Q: What does r2SCAN+rVV10 give for W on the Ge site in ordered GeSe₀.₇₅S₀.₂₅ [P1̄, #2] (chemically ordered alloy, 2i lattice site, coordination shell of 1 S and 2 Se with mean radius 2.53 Å)?
A: The Bader charge of the W atom (defect charge +1) is 1.18 e, the Bader charge of the W atom (defect charge 0) is 1.03 e, the Bader charge of the W atom (defect charge -1) is 0.90 e and the Bader charge of the W atom (defect charge -2) is 0.79 e.